DFT results

omeiite (OsAs2) (space group Pnnm, no. 58) by PBE => bulk modulus B 165 GPa
ordered Sn0.125Si0.875 (space group P-43m, no. 215), lattice parameters set to Si7Ge values by LDA => bulk modulus B 111 GPa
Li3AuH4O4 (space group Cm, no. 8) by SevenNet-l3i5 (machine-learned potential) => bulk modulus B 42 GPa
HfGeS3Se (space group P3m1, no. 156) by PET-MAD-S 1.6+D3(BJ) (machine-learned potential) => bulk modulus B 36 GPa